Calculated properties

RPBE ΔSCF on r2SCAN+rVV10 geometries predicts that a surface Si atom (bonded to 2 Si and 4 Ti, and to Si of the adsorbate; 0.1 Å above the adsorbate-free surface's top heavy atom) beside intact adsorbed Si2Cl6 on clean C54 TiSi$_{2}$(001) surface (surface coverage 0.64 nm⁻²) (remark: its lab check passed, but had no case like this; the thin slab distorts; the surface is metastable, as it has a lower form; partly dissociated, with a bond stretched by over 18%; at best metastable, as a reacted form is lower; a bond of the surface opens) has a core-level Si 2p3/2 binding energy (from the Fermi level, calibrated to one measured line) of 99.51 eV and a core-level Si 2p3/2 binding-energy shift (relative to the substrate's own line) of 0.43 eV.
r2SCAN ΔSCF on r2SCAN+rVV10 geometries predicts that a surface Si atom (bonded to 3 N, and to P of the adsorbate; 0.3 Å below the adsorbate-free surface's top heavy atom) beside intact adsorbed PH3 on bare β-Si3N4(0001) (coverage 0.67 per nm²) (remark: its lab check passed, but had no case like this; the surface is metastable, as it has a lower form; at best metastable, as a reacted form is lower) has a core-level Si 2p3/2 binding energy (from the vacuum level of the adsorbate-free surface, calibrated to one measured line) of 106.74 eV, a core-level Si 2p3/2 binding-energy shift (relative to the substrate's own line) of -0.07 eV, an initial-state part of the Si 2p3/2 shift (relative to the substrate's own line) of 0.03 eV and a final-state (screening) part of the Si 2p3/2 shift (relative to the substrate's own line) of -0.10 eV.
PBEsol ΔSCF on r2SCAN+rVV10 geometries predicts that a Si atom (in Cl5Si2; bonded to 2 Cl and Si, and to O of the surface) of reacted Si2Cl6 (split into Cl5Si2 (on O) and Cl (on Ga)) on non-crystalline InGaZnO$_{4}$ carrying 6.9 OH per nm² of surface (surface coverage 0.86 nm⁻²) (remark: its lab check passed, but had no case like this; one small patch, and a learned potential made the glass; the surface is metastable, as it has a lower form; other products may be lower) has a core-level Si 2p3/2 binding energy (from the vacuum level of the adsorbate-free surface, calibrated to one measured line) of 107.25 eV.
PBEsol ΔSCF on r2SCAN+rVV10 geometries predicts that a surface Si atom (bonded to H, 4 Ni and Si; 0.1 Å above the adsorbate-free surface's top heavy atom) beside reacted HBr (split into Br (on Si) and H (on Si)) on bare NiSi (010) substrate (Pnma axes, b < a, c) (surface coverage 0.89 nm⁻²) (remark: its lab check passed, but had no case like this; the thin slab distorts; the surface is metastable, as it has a lower form; other products may be lower) has a core-level Si 2p3/2 binding energy (from the Fermi level, calibrated to one measured line) of 99.33 eV and a core-level Si 2p3/2 binding-energy shift (relative to the substrate's own line) of -0.44 eV.